non-crystalline In–Ga–Zn oxide with [In]:[Ga]:[Zn] = 2:1:1, O atom (bonded to 2 In and 1 Ga; 3.79 Å from the defect) at interstitial H (charge -1; as a hydroxyl; nearest metals Zn at 2.4 Å, Zn at 2.4 Å, Ga at 2.8 Å, In at 2.9 Å and Ga at 3.0 Å) by r2SCAN (remark: such values missed their lab check; a learned potential made the glass; it may ionize in a larger cell; metals trap two of the electrons, and in HSE06 such forms are almost never as stable as charge +1) => quadrupole coupling C_Q of ¹⁷O 5.25 MHz, field-gradient asymmetry η 0.38
C in Fd-3m, #227, substitutional vanadium impurity, charge 0, spin 1/2, about D2d symmetry, nucleus: C with 4 C at 1.51 to 1.56 Å, 2.56 Å from the atom with the most spin, mean of 4 alike by HSE06 => principal ¹³C hyperfine value (smallest in size) -0.02 MHz, principal ¹³C hyperfine value (middle in size) -0.49 MHz, principal ¹³C hyperfine value (largest in size) 2.76 MHz, core-polarization part of the isotropic ¹³C hyperfine coupling -0.04 MHz
the reaction Al(CH3CH(CH2)CH3)2Cl* → Al(CH3CH(CH2)CH3)2* + Cl* on Al-terminated Ni2Al3(10-11) by rev-vdW-DF2 (remark: this method puts whole depositions too far uphill) => reaction energy (each species adsorbed separately) -0.19 eV
wurtzite Al0.67Sc0.33N(0001) capacitor with short-circuited Ir(111) electrodes, 8 cation planes thick, ordered alloy with zigzag chains of the rarer cation, fcc Ir strained to fit the film, abrupt single-domain model, polarized from bottom to top, with one N vacancy in the outermost layer at the bottom interface, one per 55 Å², neutral cell by RPBE on r2SCAN+rVV10 geometries (remark: not checked against measurements) => vacancy formation energy (relative to N2 at 0 K, uncorrected) 1.08 eV
amorphous oxide of Ga and Zn in the atomic ratio 1:1, O atom (bonded to 1 Ga and 2 Zn at 1.79 to 1.92 Å), quenched sample no. 6, free of defects by HSE06 on r2SCAN geometries (remark: such values missed their lab check; a learned potential made the glass) => quadrupole coupling C_Q of ¹⁷O 5.41 MHz
chlorinated monoclinic HfO2(-111), with 2.3 terminal Cl and 6.9 bridging Cl per nm², etch step *HfCl2 + *O + HF(g) + HF(g) → *HfCl2-F + *O-H + HF(g), where F is shared with Hf (HF splitting its H-F bond over HfCl2 and O, with a second HF as the proton's relay), at a site where one Hf atom starts bonded to O at 1.98, O at 2.03, O at 2.06, O at 2.17, O at 2.31, Cl at 2.42, Cl at 2.73 Å, 1.31 nm² cell by transition-state theory on RPBE//r2SCAN+rVV10 (remark: not checked against measurements; a higher saddle may lie on the way; includes the strain of a crowded layer) => log10 of the rate constant of crossing the barrier in s⁻¹ (from the adsorbed state, 25 °C) -24.1
Ga1 P1, Ga-on-P antisite defect, charge +1, spin 3/2, about Td symmetry, nucleus: P with 4 Ga at 2.34 to 2.37 Å, 3.88 Å from the atom with the most spin, mean of 12 alike by r2SCAN on HSE06 geometries (remark: the ground state is unsure; the isotropic part lacks core polarization) => isotropic ³¹P hyperfine coupling a 21.6 MHz, axial ³¹P hyperfine coupling b (A∥ = a + 2b) 7.21 MHz
As dangling bond (backed by two Ga and one In) with O in place of the As near the interface of Al2O3 on In0.5Ga0.5As(110), 1.0 Å inside In0.5Ga0.5As from its lower (110) interface with Al2O3 (interface 2) by HISS (remark: one site in one model; one charge is only metastable; the defect moves or rebonds away from this site; a nearby site is lower; a lower state of another sort isn't counted; includes a wider rearrangement of the stack; the same calculation in HSE06 missed its lab check) => transition level above valence band of In0.5Ga0.5As (0/-1) 1.02 eV
α-Al2O3(0001), chlorinated, 5.1 terminal Cl plus 5.1 bridging OH per nm², reaction O-H* + Ti(OiPr)4 → O-Ti(OiPr)3* + iPrOH (first ligand exchange), 1.37 nm² surface cell by rev-vdW-DF2//r2SCAN+rVV10 (remark: r2SCAN+rVV10 missed its lab check on barriers; a higher saddle may lie on the way; a lower path may exist; the saddle covers only a later part of the step; the saddle covers only part of the step) => reverse barrier (from the adsorbed products) 2.00 eV
C(ads) on Ir(111) predosed with N to 3.9 atoms per nm², surface cell area 1.03 nm² by RPBE//rev-vdW-DF2 (remark: the same calculation in rev-vdW-DF2 missed its lab check on clean surfaces) => formation energy (against CH4(g) and H2(g)) 2.33 eV, change in adsorption energy from the clean surface (positive if weaker) 0.59 eV
N2* on Si/Ti-terminated Ti5Si3(0001) by detailed balance with unit sticking on RPBE//rev-vdW-DF2 (remark: the same calculation in rev-vdW-DF2 missed its lab check on binding energies; the program warned about an electronic state) => log10 of the desorption rate constant in s⁻¹ (200 °C) 1.0, log10 of the desorption rate constant in s⁻¹ (300 °C) 3.7, log10 of the desorption rate constant in s⁻¹ (400 °C) 5.6
gaseous As(NHtBu)2, name: bis(tert-butylamido)arsenic by ωB97M-V//ωB97X-D3(BJ) (remark: not checked against measurements) => adiabatic ionization energy 5.56 eV
layered perovskite Sr4Ti3O10 (Ruddlesden-Popper type) with Ba occupying 4 of the Sr sites in every 2 formula units, lowest-energy configuration located, stress-free cell, space-group symmetry I4/mmm, ideal RP axes chosen with a ≤ b by LDA (remark: not checked against measurements) => lattice constant a 3.906 Å, lattice constant b 3.906 Å, lattice constant c 28.058 Å, volume per formula unit 214.02 Å³, mean bond angle at the anions that join octahedra 179.6 degrees
second transition state in the aqueous cleavage of the Si-N bond of Si(NH2)F2-N(SiH3)2 (a silicon nitride cluster model) by HF2⁻ with NH4⁺, 3 further explicit waters, etchant at 1 mol/L, its parts already together, associative path; at this point: H transfer by ωB97M-V/SMD//B3LYP-D4 => Si-N Wiberg bond order (bond to the leaving group) 0.75, intrinsic atomic orbital charge on the central Si 1.92 e, intrinsic atomic orbital charge on the leaving N -1.32 e
Al(111) surface, no adsorbates or surface termination groups, reaction SiH3(NiPr2) → SiH3* + NiPr2* (dissociative adsorption), 1.10 nm² surface cell by r2SCAN+rVV10 (remark: not checked against measurements) => adsorption energy before reaction (negative if bound) -0.52 eV, reaction energy (from the separated reactants to the product) 0.42 eV, reaction energy (from the separated reactants to the product, at the best site found) -0.34 eV
distorted cubic TaN(100) without adsorbates, surface Ta atom (bonded to 5 N, and to Si of the adsorbate; 0.5 Å below the adsorbate-free surface's top heavy atom) beside intact adsorbed SiF4, surface coverage 0.65 nm⁻² by PBEsol ΔSCF on r2SCAN+rVV10 geometries (remark: its lab check passed, but had no case like this; the thin slab distorts; the surface is metastable, as it has a lower form; partly dissociated, with a bond stretched by over 18%; the slab is probably too thin, so it may be 0.4 eV off) => core-level Ta 4f7/2 binding-energy shift (relative to the substrate's own line) -0.33 eV
W on Ga's site with added H near the interface of amorphous Al2O3 on β-Ga2O3(-201), 2.3 Å on the β-Ga2O3 side of interface 1 by TASK (remark: one site in one model; a metastable level in HSE06; the passivant doesn't stay bonded at the defect; its depth differs with its charge; not checked against measurements) => transition level above valence band of β-Ga2O3 (+2/+1) 3.61 eV, transition level above valence band of β-Ga2O3 (+1/0) 3.03 eV
unpassivated MgO(100) surface, ligand transfer O* + POCl3 → O-POCl2* + Cl*, which hands Cl to a top Mg atom (originally bonded to 5 O), 1.41 nm² surface cell by r2SCAN+rVV10 (remark: not checked against measurements; a lower path may exist) => activation barrier (from the start of the path) 0.34 eV, transition-state energy (relative to the separated reactants) -0.38 eV, reverse barrier 1.36 eV, overall barrier (largest rise from any state to a later one) 0.34 eV
cyclo[CH2CH2CH2CH2CH2CH2]* → cyclo[CH2CH2CH2CH2CH2CH]* + H* over Si-terminated C49-TiSi2(021) in the a < c < b axis setting by rev-vdW-DF2 (remark: this method missed its lab check) => activation barrier from the adsorbed reactant 1.40 eV, energy of the transition state relative to the gas-phase reactant 1.00 eV
dried amorphous SiO2, with strained, exposed Si and 1.4 free OH per nm², reaction O-H* + Si2Cl6 → O-Si(SiCl3)Cl2* + HCl (first ligand exchange; SiCl3 = trichlorosilyl), 1.45 nm² cell by HSE06-D3(BJ)//r2SCAN+rVV10 (remark: not checked against measurements; may bind too strongly, as part of the slab is held; one patch of a glass that a learned potential made) => adsorption energy before reaction (negative if bound) -0.96 eV
single lead atom on free-standing graphene with a divacancy whose 4 rim atoms alternate N, O, N, ... by HSE06+rVV10 on r2SCAN+rVV10 geometries (remark: the same calculation in r2SCAN+rVV10 missed its lab check) => binding energy (at its deepest site, against the free atom, positive if bound) 2.25 eV, energy relative to the free atom (at the transition state for passing through) 0.70 eV, energy relative to an adatom on the pristine sheet (at its deepest site) -1.79 eV, energy relative to an adatom on the pristine sheet (at the transition state for passing through) 1.16 eV
wurtzite AlN in P63mc, Ag on Al's site, net spin 2 μB at charge 0 and 1 μB at charge -1 by HISS (remark: this method missed its lab check) => transition level above valence band (0/-1) 2.06 eV, transition level below conduction band (0/-1) 4.55 eV
Ge–O bond cleavage in Ge(OH)3-OSiH3 (a cluster model of SiGe oxide) by HF in aqueous solution, no additional explicit waters, 1 M etchant, associative pathway by LC-ωPBE-D3(BJ)/SMD//B3LYP-D4 (remark: this method missed its lab check) => Gibbs energy barrier at 25 °C (largest rise from the reactants or any minimum reached first) 78.2 kJ/mol, log10 of the Eyring rate per bond in s⁻¹ (25 °C, 1 mol/L of etchant) -0.9
amorphous InGaZnO4 with 12.0 HCl nm⁻² adsorbed on the clean surface, removal of one surface atom as GaCl3(g), 1.16 nm² surface cell by r2SCAN+rVV10 (remark: not checked against measurements; a rebuilt layer, which a real surface needn't reach; an upper bound; one patch of a glass that a learned potential made) => removal energy (at the easiest site found, with any ligands taken from the surface) 3.35 eV
Ge4 S3 Se1 in P-1, #2, Pd interstitial, ordered alloy, under the most favorable growth conditions for the defect, Δμ_Pd = -0.94 eV relative to the elemental phase by r2SCAN+rVV10 with HSE06 band edges (remark: a lower state may be missing; an unsure finite-size correction; not checked against measurements) => formation energy with Fermi level at valence band top (charge +4) 1.40 eV
vapor-phase conversion of GaH2F and SiH4 into GaH3 and SiH3F by exchange of ligands by transition-state theory with Eckart tunneling on PW6B95-D3(BJ)//ωB97X-D3(BJ) (remark: not checked against measurements) => log10 of the rate constant in cm³ molecule⁻¹ s⁻¹ (100 °C, high-pressure limit) -15.8, log10 of the rate constant in cm³ molecule⁻¹ s⁻¹ (200 °C, high-pressure limit) -15.2, log10 of the rate constant in cm³ molecule⁻¹ s⁻¹ (300 °C, high-pressure limit) -14.7, log10 of the rate constant in cm³ molecule⁻¹ s⁻¹ (400 °C, high-pressure limit) -14.3
interstitial Cl near the interface of amorphous HfO2 on amorphous In3GaZn2O8, 0.3 Å into the amorphous In3GaZn2O8 from interface 2, bonded to 1 O + 1 Zn at charge +1, bonded to 2 Hf + 1 Zn at charge -1 by r2SCAN (remark: one site in one model; a metastable level in HSE06; the glass itself may hold the carrier; includes a wider rearrangement of the stack; the defect moves or rebonds away from this site; not converged with the cell's size; the same calculation in HSE06 missed its lab check) => transition level above valence band of amorphous In3GaZn2O8 (0/-1) 0.10 eV
N1 Zr1 in Fm-3m, #225, Pd interstitial by RPBE on r2SCAN geometries (remark: not checked against measurements; it pushes an atom of N off its site) => solution energy (against bulk Pd) 7.87 eV
hydroxylated monoclinic ZrO2(001), with 7.5 bridging OH per nm², after replacing 5.6 OH per nm² by Br, 1.07 nm² surface cell by r2SCAN+rVV10 => mean Bader charge before the modification (surface Zr bonded to 1 Br of the added atoms) 2.67 e, mean Bader charge after the modification (surface Zr bonded to 1 Br of the added atoms) 2.61 e, mean length of the intact back bonds to O before the modification (surface Zr bonded to 1 Br of the added atoms) 2.158 Å, mean length of the intact back bonds to O after the modification (surface Zr bonded to 1 Br of the added atoms) 2.122 Å
hydroxylated (0001) surface of hexagonal La2O3 with 10.0 OH groups per nm², reaction O-H* + O-Zr(NMe2)3* → (O)2Zr(NMe2)2* + HNMe2 (later ligand exchange; following O-H* + Zr(NMe2)4 → O-Zr(NMe2)3* + HNMe2; the grafted Zr is bonded to one O and two OH of the surface), 1.20 nm² surface cell by r2SCAN+rVV10 (remark: not checked against measurements) => reaction energy (to the separated products) 0.25 eV, reaction energy (to the adsorbed products, before desorption) -0.47 eV, desorption energy of the gaseous product 0.72 eV
near-interface Ga dangling bond backed by three N, SiO2 on the polar faces of GaN, 0.7 Å into the GaN from interface 1, the Ga face, (0001), of GaN against SiO2, total charge 0, reaction: Ga-H + HF → Ga-F + H2 by RPBE (remark: one path at one site in one model; an end point may not be fully relaxed; not checked against measurements) => reaction energy from separated reactants to separated products -0.49 eV
surface reaction SiClF_ads → SiF_ads + Cl_ads on tetragonal MoSi2(110) terminated by both Mo and Si atoms by rev-vdW-DF2 (remark: this method missed its lab check) => activation barrier from the adsorbed reactant 0.16 eV